Computed values

MnFe5Ni6 (C2/m) by DFT-PBEsol -> unit-cell edge length a 12.15 Å, unit cell dimension b 4.937 Å, c lattice constant 4.312 Å, calculated density 8.810 g/cc, mean nearest-neighbour distance 2.455 Å, angle between the a and c axes of the conventional cell 90.64 degrees
GaPb5STe5 (P1), far pair by DFT-PBEsol -> unit-cell edge length a 8.857 Å, unit cell dimension b 8.902 Å, c lattice constant 11.86 Å, d_min(Ga–Ga) 5.821 Å
bct indium, Au at a substitutional site (AuIn), sublattice concentration 1/32 by DFT-PBEsol (remark: doubtful: the k-mesh, or the interpolation on it, may be too coarse) -> unit-cell edge length a 3.167 Å, c lattice constant 5.027 Å
B1 strontia, H replacing O (HO), sublattice concentration 1/16 by DFT-r2SCAN -> unit-cell edge length a 5.175 Å, average of the 6 shortest interatomic distances from the doping site 2.684 Å, per-atom volume change ΔV/V_0 0.301 %
WMo3C4 (Pmn2_1) by DFT-r2SCAN -> unit-cell edge length a 2.911 Å, unit cell dimension b 11.29 Å, c lattice constant 5.043 Å, calculated density 10.41 g/cc, mean nearest-neighbour distance 2.192 Å, separation of the closest pair of atoms 2.189 Å
PbSnSe2 (R-3m) by DFT-r2SCAN -> unit-cell edge length a 4.312 Å, c lattice constant 42.29 Å, calculated density 7.080 g/cc, mean nearest-neighbour distance 3.040 Å, separation of the closest pair of atoms 3.017 Å
Mg3Y3Cu2Ga (P-62m), Li replacing Mg (LiMg), sublattice concentration 1/9 by DFT-r2SCAN -> unit-cell edge length a 7.593 Å, c lattice constant 3.907 Å, average of the 12 shortest interatomic distances from the doping site 3.127 Å, per-atom volume change ΔV/V_0 -0.753 %
BeHg3Zn2Te6 (Cm) by DFT-r2SCAN -> unit-cell edge length a 16.37 Å, unit cell dimension b 4.397 Å, c lattice constant 10.66 Å
HgZnS2 (Pmn2_1) by DFT-HSE06 -> unit-cell edge length a 3.987 Å, unit cell dimension b 8.038 Å, c lattice constant 5.672 Å, calculated density 6.031 g/cc, mean nearest-neighbour distance 2.397 Å, separation of the closest pair of atoms 2.340 Å
Cs2In2As2O (C2/m) by DFT-HSE06 -> unit-cell edge length a 13.18 Å, unit cell dimension b 4.362 Å, c lattice constant 8.593 Å, calculated density 5.173 g/cc, mean nearest-neighbour distance 2.595 Å, angle between the a and c axes of the conventional cell 120.7 degrees
Pb5SnS5Se (P3m1) by DFT-r2SCAN -> unit-cell edge length a 4.230 Å, c lattice constant 20.75 Å
VCr3 (P4/mmm) by DFT-r2SCAN -> unit-cell edge length a 4.045 Å, c lattice constant 2.861 Å
CaPtPdAl2 (P4/nmm) by DFT-r2SCAN -> unit-cell edge length a 4.335 Å, c lattice constant 9.982 Å
VRh5 (Amm2) by DFT-r2SCAN -> unit-cell edge length a 4.287 Å, unit cell dimension b 8.104 Å, c lattice constant 4.678 Å, calculated density 11.55 g/cc, mean nearest-neighbour distance 2.649 Å, V–neighbour distance averaged over the 12 closest atoms 2.675 Å
Zn4O3S (I-42m), Cl replacing S (ClS), sublattice concentration 1/4 by DFT-r2SCAN -> unit-cell edge length a 4.812 Å, c lattice constant 9.423 Å, average of the 4 shortest interatomic distances from the doping site 2.433 Å, per-atom volume change ΔV/V_0 1.216 %
Fe2Co5Ge (Pbam), Si substituting for Ge, 1 in 4 by DFT-r2SCAN -> unit-cell edge length a 4.853 Å, unit cell dimension b 9.530 Å, c lattice constant 3.903 Å, average of the 12 shortest interatomic distances from the doping site 2.530 Å, per-atom volume change ΔV/V_0 -0.868 %
PtPdNi2Ge4 (Pm) by DFT-r2SCAN -> unit-cell edge length a 5.576 Å, unit cell dimension b 3.516 Å, c lattice constant 6.031 Å
Ba5B4O10F2 (C2/c), Be substituting for B (site 2 of 2), 1 in 8 by DFT-HSE06 -> unit-cell edge length a 20.83 Å, unit cell dimension b 7.100 Å, c lattice constant 8.671 Å, per-atom volume change ΔV/V_0 0.432 %
MgCd2Zn3O6 (Pm), Hg replacing Cd (HgCd) (site 1 of 2), sublattice concentration 1/4 by DFT-r2SCAN -> unit-cell edge length a 5.710 Å, unit cell dimension b 3.307 Å, c lattice constant 8.399 Å, average of the 4 shortest interatomic distances from the doping site 2.228 Å, per-atom volume change ΔV/V_0 0.422 %
Si2GeSn (R3m), Bi replacing Sn (BiSn) (site 1 of 2), sublattice concentration 1/8 by DFT-r2SCAN -> unit-cell edge length a 4.103 Å, c lattice constant 40.30 Å, average of the 4 shortest interatomic distances from the doping site 2.674 Å, per-atom volume change ΔV/V_0 0.864 %
Sb6S4Te5, free-standing 2D crystal by DFT-PBEsol -> unit-cell edge length a 4.079 Å, unit cell dimension b 10.79 Å, out-of-plane distance between the outermost atoms 7.318 Å
rock-salt quicklime (Fm-3m), Ge replacing O (GeO), 12.5% Ge-doped by DFT-r2SCAN -> unit-cell edge length a 4.982 Å, average of the 6 shortest interatomic distances from the doping site 2.650 Å, per-atom volume change ΔV/V_0 12.17 %
PtAu4Ag (Cmc2_1) by DFT-r2SCAN -> unit-cell edge length a 2.877 Å, unit cell dimension b 14.87 Å, c lattice constant 9.571 Å
CeTeF (P4/nmm) by DFT-PBEsol -> unit-cell edge length a 4.148 Å, c lattice constant 7.575 Å, calculated density 7.304 g/cc, mean nearest-neighbour distance 2.768 Å, Te–neighbour distance averaged over the 13 closest atoms 3.403 Å